Computed values

Ca5P3F (P63/mcm); HSE06; calculated lowest direct bandgap 1.33 eV; calculated band-gap energy (incl. SOC) 1.33 eV